We ran r2SCAN meta-GGA on Pb4Zr2Sb2O13 (Imm2) (-2.4% uniaxial strain along [100]) and found that its longest distance from O to its first shell of neighbours is 2.319 Å and its mean transverse strain is 0.692 %.
We ran GGA-PBEsol on Nb1 O4 Ti1 (Pmn2_1) and found that its longest distance from O to its first shell of neighbours is 2.053 Å.
When Nb1 O2 (Pbca) (-1% biaxial strain in the (001) plane) is calculated with GGA-PBE, the longest distance from O to its first shell of neighbours is 2.203 Å and the strain normal to the (001) plane is 0.796 %.
When O4 Ti1 V1 (Cmmm) (-2% uniaxial strain along [001]) is calculated with GGA-PBE, the longest distance from O to its first shell of neighbours is 2.032 Å and the mean transverse strain is 0.642 %.